Simulation summary

| compound | space group | theory | formation energy from the elements [eV per atom] |
|---|---|---|---|
| Sr3VAsO8 | R3m | AM05 | -2.63 |
| YAgCu | I4mm | GGA-PBEsol | -0.22 |